Calculated properties

SiH₃N(CH₃)₂/Mo(110) | detailed balance with unit sticking on rev-vdW-DF2 (remark: this method missed its lab check on binding energies; some starts fell apart, so it may be short-lived) | common logarithm of the desorption rate coefficient k_des in s⁻¹ at 200 °C: -12.8 | common logarithm of the desorption rate coefficient k_des in s⁻¹ at 300 °C: -7.3 | common logarithm of the desorption rate coefficient k_des in s⁻¹ at 400 °C: -3.5